Calculated properties

r2SCAN run on orthorhombic Pd₄Ni₂Ge₂Si (Amm2), Zn atom occupying a Pd lattice site (ZnPd) (site 1 of 3), 1/16 substitution finished: lattice parameter a = 3.503 Å, lattice constant b = 10.97 Å, unit-cell parameter c = 6.386 Å, average bond length at the dopant site (11 nearest neighbors) = 2.698 Å, atomic volume change ΔΩ/Ω0 = 0.097 %
HSE06 run on orthorhombic Ba₂AuSe (100) (Cmcm), thickness t = 11.3 Å (remark: doubtful) finished: electronic DOS in a window of about ±0.2 eV centered on the Fermi energy = 0.449 states/eV per atom
optB88-vdW run on VP2O7 (P1) finished: largest atomic spin magnetic moment = 0.970 Bohr magnetons
BEEF-vdW run on ScHfIr2 (I4/mmm), (100) surface, 4.4 Å film finished: WF = 4.1 eV
HSE06 run on rhombohedral MgZr₃Rh₄ (11-20) (R-3m), thickness t = 6.8 Å finished: electronic DOS in a window of about ±0.2 eV centered on the Fermi energy = 0.519 states/eV per atom
r²SCAN+rVV10 run on LaVO4 (P4/nbm), (100) surface, 8.6 Å film finished: E_vac − E_CBM = 4.0 eV
HSE06 run on triclinic MgBi₄O₈ (P-1), F atom occupying an O lattice site (FO) (next to 3 Bi), 1/16 substitution (remark: doubtful) finished: calculated largest energy gap near the Fermi level = 0.800 eV
PET-OMat-S (machine-learned potential) run on orthorhombic Ti₃Ir₂NiIn₂Al (010) (Amm2), thickness t = 12.6 Å finished: γ_surf = 1.5 J/m²
MACE-MPA-0 (machine-learned potential) run on tetragonal Co₈Ga₇Ni (I4/mmm), short dopant–dopant distance finished: energy of the pair relative to the two isolated defects = 0.209 eV
PBEsol run on hexagonal Hf₃PtAl₃Ge₂ (P-62m) finished: electronic DOS in a window of about ±0.2 eV centered on the Fermi energy = 0.716 states/eV per atom, Voigt–Reuss–Hill shear modulus = 40.39 GPa, aggregate Young's modulus Y (VRH) = 110.5 GPa, elastic stiffness constant C11 = 172.7 GPa, elastic stiffness constant C12 = 131.7 GPa, elastic stiffness constant C13 = 107.9 GPa
r2SCAN run on rhombohedral InAl₅N₄As₂ (R3), Zn atom occupying an Al lattice site (ZnAl) (site 2 of 3), 1/10 substitution finished: substitution energy E_sub = 2.6 eV
r2SCAN run on Sr6SeTe5 (C2/m), (010) surface, 6.9 Å film finished: E_vac − E_CBM = 2.6 eV